- Ge(SO4)2·2H2O (P21/c): r2SCAN + spin-orbit coupling bandgap (r2SCAN, SOC included) 5.17 eV
- Ag₂YCl₅ (#15): r2SCAN + spin-orbit coupling bandgap (r2SCAN, SOC included) 3.23 eV
- PaLi₃I₂Cl₆ (#12): r2SCAN + spin-orbit coupling bandgap (r2SCAN, SOC included) 0.74 eV
- VP2O4Cl7 (P-1): r2SCAN + spin-orbit coupling bandgap (r2SCAN, SOC included) 2.11 eV
- Nb₃SIBr₆ (#156): r2SCAN + spin-orbit coupling bandgap (r2SCAN, SOC included) 0.93 eV
- TlPb2InBr6 (R3): r2SCAN + spin-orbit coupling bandgap (r2SCAN, SOC included) 1.89 eV
- RbY(NH2)4 (C2/c): r2SCAN + spin-orbit coupling bandgap (r2SCAN, SOC included) 3.16 eV
- InNaRb₂O₃ (#67): r2SCAN + spin-orbit coupling bandgap (r2SCAN, SOC included) 2.35 eV
- VNa₂PN₄ (#82): r2SCAN + spin-orbit coupling bandgap (r2SCAN, SOC included) 2.18 eV
- Pb₂NaIO₆ (#14): r2SCAN + spin-orbit coupling bandgap (r2SCAN, SOC included) 3.26 eV
- Sr3B2N4 (Pm-3m): r2SCAN + spin-orbit coupling bandgap (r2SCAN, SOC included) 2.41 eV
- Sr₂SeF₂ (#139): r2SCAN + spin-orbit coupling bandgap (r2SCAN, SOC included) 3.58 eV
- Mo₂K₂O₇ (#2): r2SCAN + spin-orbit coupling bandgap (r2SCAN, SOC included) 3.80 eV
- C10H7N3O (P-1): r2SCAN + spin-orbit coupling bandgap (r2SCAN, SOC included) 2.53 eV
- Ta₃LaO₉ (#11): r2SCAN + spin-orbit coupling bandgap (r2SCAN, SOC included) 3.63 eV; vs measured: Ta3LaO9 (perovskite): band gap = 3.87 eV
- beta-K2SO4-type Cs₂SeO₄ (#62): r2SCAN + spin-orbit coupling bandgap (r2SCAN, SOC included) 4.91 eV